Simulation summary

* yttrium titanium tantalum oxide (YTiTaO$_{6}$) (P$\bar{3}$1c): r²SCAN shifted to the HSE06 gap direct absorption edge (α = 1 μm⁻¹) 5.22 eV, calculated E$_{onset}$ − E$_{g}$ 0.13 eV, direct absorption edge (α = 10 μm⁻¹) 5.33 eV, linear absorption coefficient (direct transitions, 589 nm) 0.00 per μm, ideal solar cell efficiency for a 0.5 μm thick absorber with direct absorption only 0.0 %
* Zr$_{2}$AgSe$_{4}$ (Fd$\bar{3}$m): r²SCAN+rVV10 E$_{form}$ -1.25 eV/atom
* VTaAlO$_{6}$ (P4$_{2}$nm): r²SCAN+U paramagnetic Curie–Weiss temperature -5.8 K
* C9H13NO6 (P21): r²SCAN+rVV10 energy above hull (E$_{hull}$) 215 meV atom⁻¹, cohesive energy per atom 4.67 eV/atom, density 1.54 g/cc
* MnCeBaN$_{4}$ (P2$_{1}$/m): HSE06 calculated band gap 0.74 eV
* Ga$_{2}$Co$_{3}$Sm (P6/mmm): r²SCAN E$_{form}$ -0.29 eV/atom
* Sn$_{2}$Mn$_{6}$CN (P4/mmm): r²SCAN electric field gradient V$_{zz}$ at Sn 6.86 ×10²¹ V/m², η$_{Q}$(Sn) 0.06, electric field gradient V$_{zz}$ at C -0.23 ×10²¹ V/m², η$_{Q}$(C) 0.00, electric field gradient V$_{zz}$ at N -0.76 ×10²¹ V/m², η$_{Q}$(N) 0.00
* C$_{26}$H$_{22}$N$_{6}$S$_{8}$ (P$\bar{1}$): r²SCAN+rVV10 number of 3p electrons per sulfur atom in filled states 3.8, occupied S 3p band centre relative to E$_{F}$ -4.51 eV
* C$_{10}$H$_{15}$NO$_{2}$S (P2$_{1}$): r²SCAN+rVV10 G 5.5 GPa, Young's modulus (Y) 14.1 GPa, Poisson's ratio 0.29, density 1.41 g/cc, inverse volume compressibility 11.1 GPa, universal anisotropy index (5G_V/G$_{R}$ + K$_{V}$/K$_{R}$ − 6) 1.4
* AgRuBaP (P4/nmm): r²SCAN imaginary part of the interband dielectric function at 0.5 eV 31, imaginary part of the interband dielectric function at 0.75 eV 29, imaginary part of the interband dielectric function at 1 eV 28, imaginary part of the interband dielectric function at 1.25 eV 16, imaginary part of the interband dielectric function at 1.5 eV 13, imaginary part of the interband dielectric function at 2 eV 13
* Ag2Zn3Al3 (C2/m): r²SCAN electric field gradient V$_{zz}$ at Ag -4.13 ×10²¹ V/m², η$_{Q}$(Ag) 0.38
* Cu$_{2}$Ni$_{9}$Mn (P4/mmm): r²SCAN 3d-projected local density of states at the Fermi level per eV per manganese atom 0.24, 3d-projected local density of states at the Fermi level per eV per nickel atom 0.70, 3d-projected local density of states at the Fermi level per eV per copper atom 0.22
* Sn$_{2}$UNaS$_{6}$ (R3): r²SCAN+rVV10 energy above hull (E$_{hull}$) 121 meV atom⁻¹, cohesive energy per atom 4.20 eV/atom, density 4.61 g/cc, DFT+SOC formation energy -0.950 eV/atom
* ZnCo$_{3}$Zr$_{2}$ (R$\bar{3}$m): r²SCAN normalized volume derivative of the magnetic moment, (V/M)(dM/dV) 1.56, inverse volume compressibility 134 GPa
* In$_{7}$Mg$_{3}$ (C2/m): r²SCAN average atomic basin volume of magnesium from Bader analysis 8.5 Å³, average atomic basin volume of indium from Bader analysis 30.6 Å³
* Ba2CeNiO5 (Cmc21): r²SCAN+U number of 3d electrons per nickel atom in filled states 8.2, Ni 3d-band center vs. VBM (occupied states) -3.29 eV, number of 2p electrons per oxygen atom in filled states 5.1, O 2p-band center vs. VBM (occupied states) -2.09 eV
* RhFeBa$_{3}$O$_{6}$ (R$\bar{3}$c): r²SCAN+U E$_{form}$ -2.33 eV/atom
* YTbO$_{2}$Te (P2$_{1}$/m): r²SCAN shifted to the HSE06 gap n(589 nm) for E ⊥ bc 2.41, refractive index at 589 nm for light polarized along b 2.47, refractive index n$_{c}$ at 589 nm 2.58
* ZrPd2Zn (Pmmn): r²SCAN lightness (L*) 77, CIE a* 0.00, CIELAB b* (+ yellow, − blue) 2, C* value in CIELAB color space 2
* In$_{3}$MgSr$_{2}$ (Fmmm): r²SCAN unscreened Drude plasma energy 2.96 eV, lowest unscreened intraband plasma energy over electric-field directions 2.38 eV, energy of the lowest plasmon mode 10.64 eV, plasmonic figure of merit −ε′/ε″ at 633 nm 0.48, absorptance averaged over the solar spectrum in the opaque limit 38 %, VLT (10 nm film) 29 %
* Sn$_{6}$Ni$_{6}$La (Immm), Sn-119 Mossbauer data: r²SCAN average isomer shift relative to CaSnO$_{3}$ or SnO$_{2}$ 1.80 mm/s
* MoHfSi (Pnma): r²SCAN electronic density of states N(E$_{F}$) with SO coupling 0.38 per eV per atom
* Al$_{2}$Ir$_{3}$Mo (P4/mmm): r²SCAN mean Bader charge on molybdenum atoms 0.96 e, mean Bader charge on iridium atoms -1.84 e, mean Bader charge on aluminum atoms 2.29 e
* Na2BiCrF8 (Cmmm): r²SCAN+U hole mass along the a-axis 30 m_e, hole effective mass along the b axis 38 m_e